Within PBEsol, Pd2AgCu3 [P4/mmm] is found to have a bulk modulus of 166 GPa.
CsKInBi [R3m] was studied in r2SCAN, where its bulk modulus equals 10 GPa.
Within PBEsol, GeSnO3 [R3m] is found to have a bulk modulus of 111 GPa.
Ta4Pt5Pd [P4/mmm] was studied in PET-MAD-S 1.6 (machine-learned potential), where its bulk modulus equals 220 GPa.
Within SevenNet-0 (machine-learned potential), Ti2TaRh [Ama2] is found to have a bulk modulus of 188 GPa.
Zr8Co6PdPt [P2/m] was studied in SevenNet-l3i5 (machine-learned potential) (remark: doubtful: it relaxed to a cell whose proportions differ from the given one's by over 8%), where its bulk modulus equals 147 GPa.
Ta2CoCu [I4/mmm] was studied in PET-OMat-S (machine-learned potential), where its bulk modulus equals 189 GPa.
ordered NiGe1.5Si0.5 [Aem2] was studied in MACE-MPA-0 (machine-learned potential), where its bulk modulus equals 117 GPa.
Within PBEsol, Co6NiGe4 [P3m1] is found to have a bulk modulus of 194 GPa.
Y2ZnAl [P4/mmm] was studied in PBEsol, where its bulk modulus equals 68 GPa.
Within PBEsol, HfZrIr2Co2Cd2 [P-4m2] is found to have a bulk modulus of 191 GPa.
Within r2SCAN, SrCuSn2Ge [I4mm] is found to have a bulk modulus of 61 GPa.
Within MACE-MPA-0 (machine-learned potential), CuGa3As2Se2 [P-4m2] is found to have a bulk modulus of 60 GPa.
Within PET-OMat-S (machine-learned potential), BaSr4La [Amm2] is found to have a bulk modulus of 12 GPa.
Within PBEsol, Fe3AlSn2 [P6/mmm] is found to have a bulk modulus of 132 GPa.
Within MACE-MPA-0 (machine-learned potential), Sc4SbS3 [I4/mmm] is found to have a bulk modulus of 80 GPa.